Calculated properties

At the r²SCAN level, Sc2Ag2Cu2MgIn (space group No. 115) shows an average volume per atom of 17.6 A^3/atom.